Task: estimate the r²SCAN+U result for CaLaCr2O6 (Pmn21, orthorhombic).
Answer: calculated bandgap 0.3 eV

Q: What does r2SCAN give for Sc2RuSi2 (C2/m, monoclinic)?
A: The calculated bandgap is 0.0 eV.